* alpha-quartz SiO2 in P3221, sodium–boron defect pair (Na_i–B_Si), lowest formation energy configuration for each q: HSE06 (remark: not checked against measurements) relaxation volume for q = +1, E_F at the VBM 6.2 Å3, ΔV_rel (q = +1, E_F = E_C) 23.0 Å3
* gallium phosphide (GaP), vacancy–tellurium defect pair (VGa–TeP), lowest formation energy configuration for each q: r2SCAN (remark: not checked against measurements) relaxation volume for q = -2, E_F at the VBM -0.6 Å3, ΔV_rel (q = -2, E_F = E_C) 5.5 Å3, linear strain dependence of the formation energy under in-plane biaxial tension on (001), defect charge -2, Fermi level pinned at the valence band edge 4 meV/%, rate of change of the formation energy with uniaxial-stress tensile strain along [110], q = -2, Fermi energy at the valence band edge, lowest value over orientations -9 meV/%, strain coefficient of the formation energy (tension positive) for uniaxial loading along [110] with free lateral relaxation, most positive over orientations, charge -2, Fermi level at E_V 13 meV/%
* β-Ga2O3, lithium–beryllium defect pair (Li_i–Be_Ga), lowest formation energy configuration for each q: DD-r²SCAN (remark: not checked against measurements) defect relaxation volume for q = 0 1.0 Å3, slope of the defect formation energy versus biaxial strain in the (001) plane (tensile positive) for charge state 0 0 meV/%, strain coefficient of the formation energy for uniaxial stress along [100], tension positive, charge state q = 0 -94 meV/%
* 4H-SiC, fluorine–scandium defect pair (F_i–Sc_Si), lowest formation energy configuration for each q: DD-r²SCAN (remark: not checked against measurements) relaxation volume for q = -2, E_F at the VBM 18.0 Å3, ΔV_rel (q = -2, E_F = E_C) 17.1 Å3, linear strain dependence of the formation energy under in-plane biaxial tension on (001), defect charge -2, Fermi level pinned at the valence band edge -495 meV/%, rate of change of the formation energy with uniaxial-stress tensile strain along [100], q = -2, Fermi energy at the valence band edge, lowest value over orientations -244 meV/%, strain coefficient of the formation energy (tension positive) for uniaxial loading along [100] with free lateral relaxation, most positive over orientations, charge -2, Fermi level at E_V -174 meV/%
* diamond-cubic Ge in Fd-3m, Ga on Ge's site next to interstitial Li, in its lowest form at each charge: HSE06 defect relaxation volume for q = 0 7.6 Å3, slope of the defect formation energy versus biaxial strain in the (001) plane (tensile positive) for charge state 0 -44 meV/%, rate of change of the formation energy with uniaxial-stress tensile strain along [110], q = 0, lowest value over orientations -24 meV/%, strain sensitivity of the defect formation energy under [110] uniaxial tensile stress, signed maximum over orientations (q = 0) -20 meV/%
* alpha-Al2O3, vacancy–hafnium defect pair (VAl–HfAl), lowest formation energy configuration for each q: HSE06 (remark: not checked against measurements) relaxation volume for q = -2, E_F at the VBM 14.1 Å3, ΔV_rel (q = -2, E_F = E_C) -2.4 Å3, linear strain dependence of the formation energy under in-plane biaxial tension on (001), defect charge -2, Fermi level pinned at the valence band edge -398 meV/%, rate of change of the formation energy with uniaxial-stress tensile strain along [100], q = -2, Fermi energy at the valence band edge, lowest value over orientations -168 meV/%, strain coefficient of the formation energy (tension positive) for uniaxial loading along [100] with free lateral relaxation, most positive over orientations, charge -2, Fermi level at E_V -90 meV/%
* rutile SnO2 in P42/mnm, tin-site niobium (NbSn), lowest formation energy configuration for each q: r2SCAN (remark: not checked against measurements) relaxation volume for q = +1, E_F at the VBM -2.3 Å3, ΔV_rel (q = +1, E_F = E_C) 6.3 Å3, linear strain dependence of the formation energy under in-plane biaxial tension on (001), defect charge +1, Fermi level pinned at the valence band edge 29 meV/%, linear coefficient of E_f(ε) for uniaxial stress in the [100] direction, ε > 0 in tension, charge state +1, ε_F at the VBM 6 meV/%
* gallium nitride (GaN), phosphorus–beryllium defect pair (PN–BeGa), lowest formation energy configuration for each q: HSE06 (remark: not checked against measurements) relaxation volume for q = -1, E_F at the VBM 6.9 Å3, ΔV_rel (q = -1, E_F = E_C) 0.8 Å3, linear strain dependence of the formation energy under in-plane biaxial tension on (001), defect charge -1, Fermi level pinned at the valence band edge -106 meV/%, rate of change of the formation energy with uniaxial-stress tensile strain along [100], q = -1, Fermi energy at the valence band edge, lowest value over orientations -46 meV/%, strain coefficient of the formation energy (tension positive) for uniaxial loading along [100] with free lateral relaxation, most positive over orientations, charge -1, Fermi level at E_V -15 meV/%